First-principles data

Q: What does r²SCAN give for MgPtTeO6 (P42nm) (temperature: 300)?
A: The lattice thermal conductivity along the most conductive direction at 300 K (BTE, r2SCAN) is 34.91 W m⁻¹ K⁻¹, the lattice contribution to the thermal conductivity at 300 K (directional average, single isotope per element, r2SCAN + BTE) is 29.39 W m⁻¹ K⁻¹, the r2SCAN BTE 4ph share of heat-carrying phonon scattering at T = 300 K is 5.5 %, the Λ50 at 300 K (phonon BTE, r2SCAN) is 127.8 nm, the κ_lat along the a axis at 300 K from the phonon Boltzmann equation in r2SCAN is 25.75 W m⁻¹ K⁻¹ and the lattice thermal conductivity along the b axis at 300 K (BTE, r2SCAN) is 25.75 W m⁻¹ K⁻¹.

Experiment gives Zr3N4 (amorphous) a static permittivity of 36 (film, grown by atomic layer deposition).
Task: estimate the HSE result for orthorhombic Zr3N4.
Answer: ε(0) 51

Q: What does r²SCAN give for the gamma′-Fe4N (1 1 1) surface?
A: The workfunction is 5.1 eV.

Q: What does r²SCAN give for LaCuO2 (Pnma, #62)?
A: The modulus of elasticity in shear is 33 GPa and the modulus of elasticity in tension is 88 GPa.

Task: estimate the HSE result for HgZn2Sb3 (Pbca, #61).
Answer: calculated lowest direct bandgap 0.62 eV

Q: What does r²SCAN give for LiSc3O3 (Pm-3m)?
A: The volume is 12 Å³ per atom.

Task: estimate the r²SCAN result for TaO(AsO4) (Cc, #9).
Answer: hydrostatic piezoelectric charge coefficient 6.7 pC/N, maximum shear-mode piezoelectric charge coefficient 51.1 pC/N and maximum thickness-shear mode (TSM) coupling k² 26.2 %

Q: What does r2SCAN+rVV10 give for Sr4Dy4AgCu2AuTe6Se6 (Pm, #6)?
A: The modulus of elasticity in shear is 21 GPa and the modulus of elasticity in tension is 54 GPa.

Q: What does an optimally tuned hybrid (PBE-based, with a spin-orbit correction) give for rutile HfO2 (P42/mnm, #136)?
A: The calculated Eg,dir − Eg,fund (OT hybrid functional) is 0.00 eV.

Task: estimate the G₀W₀@r2SCAN result for AlGe2S4 (Fd-3m).
Answer: G0W0/r2SCAN relative band narrowing at EF 0.00 %, G0W0 occupied bandwidth (r2SCAN starting point) 9.19 eV and Fermi-level renormalisation factor Z from single-shot GW on r²SCAN 0.65

Task: estimate the r²SCAN result for the HfZrCu (1 0 7) surface (I4mm, #107).
Answer: specific surface energy 2.0 J m⁻²

Q: What does r²SCAN give for the Cs2Sn2S3 (1 0 0) surface (I213, #199) (remark: perhaps lowered by a distortion)?
A: The specific surface energy is 0.3 J m⁻².

Task: estimate the Boltzmann equation in PET-MAD, on a structure that the potential relaxed and DFT didn't result for ordered Ga0.5Al0.5F3 (R-3, #148) (temperature: 300).
Answer: average phonon thermal conductivity at 300 K from Boltzmann transport with an ML potential 11.60 W m⁻¹ K⁻¹, lattice thermal conductivity along the most conductive direction at 300 K from the Boltzmann transport equation with a machine-learned potential 14.15 W m⁻¹ K⁻¹, MLIP-BTE phonon thermal conductivity at 300 K, minimised over all directions 10.32 W m⁻¹ K⁻¹, highest-to-lowest directional ratio of lattice thermal conductivity κl at 300 K obtained by solving the BTE with a machine learning potential (MLP) 1.37, isotopically pure mean κL at 300 K (MLIP, BTE) 11.62 W m⁻¹ K⁻¹ and average fractional linewidth Γ/ω at T = 300 K from the phonon BTE with an ML potential 1.54 %

Q: What does r²SCAN give for Bi2SeS2 (R3m)?
A: The net magnetic moment μ is 0.0 μ_B/atom.

Task: estimate the a fit to the RPA's screening (on r2SCAN's bands) result for BeGeB2N4 (I-42m).
Answer: screening wave vector 1.56 Å⁻¹

Task: estimate the r2SCAN+U result for FeNb11O12 (I4/mmm).
Answer: volume 12 Å³ per atom

Q: What does r²SCAN give for CdZnTeSe (R3m) (temperature: 300, grain: 50)?
A: The lattice thermal conductivity along the most conductive direction at 300 K (BTE, r2SCAN) is 7.15 W m⁻¹ K⁻¹, the lattice contribution to the thermal conductivity at 300 K (directional average, single isotope per element, r2SCAN + BTE) is 7.03 W m⁻¹ K⁻¹, the r2SCAN BTE 4ph share of heat-carrying phonon scattering at T = 300 K is 18.5 %, the Λ50 at 300 K (phonon BTE, r2SCAN) is 108.7 nm, the κ_lat along the a axis at 300 K from the phonon Boltzmann equation in r2SCAN is 7.15 W m⁻¹ K⁻¹ and the lattice thermal conductivity along the b axis at 300 K (BTE, r2SCAN) is 7.15 W m⁻¹ K⁻¹.

Q: What does r²SCAN give for Zr8N7 (C2/m, #12)?
A: The volume is 13 Å³ per atom.

Q: What does r2SCAN+rVV10 give for MoO2F2 (Fmm2, #42)?
A: The volume is 13 Å³ per atom.

Task: estimate the r2SCAN+rVV10 result for Cs2RuOs(CN)6 (Fm-3m, #225).
Answer: modulus of elasticity in shear 33 GPa and modulus of elasticity in tension 89 GPa

Q: What does the bands' velocities (r2SCAN, with PBEsol's spin-orbit correction) give for Zr4Mo3Re5 (P-6m2, #187) (spin-orbit: if heavy)?
A: The plasma frequency (r2SCAN, with any SOC correction) is 3.09 eV.

Task: estimate the r2SCAN+U result for Cu8ZnCoTa6O24 (R3).
Answer: site magnetic moment (max.) 2.62 Bohr magnetons, saturation magnetisation μ_0M_s 0.00 T and magnetic energy difference ΔE = E_other − EFM (lowest-energy other order) -4 meV per magnetic atom

Task: estimate the r²SCAN result for Cu3Ge (Fm-3m, #225).
Answer: volume 12 Å³ per atom

Task: estimate the r²SCAN result for Ca2YN2 (P-3m1, #164) (spin-orbit: if heavy).
Answer: phonon-limited resistivity along the most conductive direction at 300 K 5.99 μΩ cm, ρ_max/ρ_min over crystal directions 86.64, Ziman resistivity ρe-ph at T = 77 K (r²SCAN plus SOC correction, if any) 0.64 μΩ cm, phonon-limited TCR at 300 K (r2SCAN, including any SOC correction) 0.425 % per K, Drude relaxation time at 300 K (r2SCAN, with any spin-orbit correction) 94.9 fs and plasma frequency (r2SCAN, with any SOC correction) 2.40 eV

Q: What does r²SCAN give for Cs3AgAu3 (Cmcm)?
A: The spectral bandwidth of optical hyperbolicity is 0.11 eV, the CIELAB chroma is 4, the L* value is 64, the a* (CIE 1976 L*a*b*) is 0.00, the b* color value (+ yellow, − blue) is 4 and the minimum ħω_p over polarizations is 1.26 eV.

Task: estimate the Boltzmann equation in r2SCAN result for Fe3Al2Si3 (P-1).
Answer: fractional contribution of intermode tunnelling to κph at T = 300 K from the phonon Boltzmann equation in r2SCAN 4.00 %, lattice thermal conductivity anisotropy ratio κ_max/κ_min at 300 K (BTE, r2SCAN) 1.24, minimum over directions of the lattice thermal conductivity κl at 300 K from r2SCAN Boltzmann transport 9.99 W m⁻¹ K⁻¹, average frequency-normalised phonon broadening at 300 K at the r2SCAN level 0.8 % and average κL (r2SCAN, 300 K) 11.38 W m⁻¹ K⁻¹

Task: estimate the TASK result for Li2BeBCN (P-6m2, #187).
Answer: calculated difference between the minimum direct gap and the fundamental gap with the TASK functional 0.47 eV

Q: What does r²SCAN give for Na2PtIn (P63/mmc)?
A: The volume is 22 Å³ per atom.

Q: What does r²SCAN give for the Y3NiRh2 (02-21) surface (P-3m1, #164) (non-spin-polarized)?
A: The specific surface energy is 1.4 J m⁻².

Task: estimate the GGA-PBEsol result for chalcopyrite BeSiN2 (I-42d) (carriers: holes, per-atom: 0.1).
Answer: superconducting transition temperature at a doping of 0.1 holes per atom 17.3 K, Tc (anisotropic, 0.1 holes/atom) 18.6 K, electron-phonon coupling constant λ at a doping of 0.1 holes per atom 0.66 and Allen–Dynes logarithmic average frequency (0.1 holes/atom) 52.8 meV

Q: What does r²SCAN give for the AgPdAl2O4 (10-14) surface (R-3m, #166)?
A: The specific surface energy is 1.1 J m⁻².

Task: estimate the r2SCAN with independent particles and HSE06's gap result for Ba13GeO14 (P21/m, #11) (gap: HSE06, wavelength: 589, thickness: 500).
Answer: spread in the absorption edge across light polarizations 1.90 eV, optical absorption coefficient α at 589 nm 0.94 per μm, photovoltaic efficiency limit for an absorber thickness of 500 nm 17.1 % and independent-particle electronic dielectric constant 3.93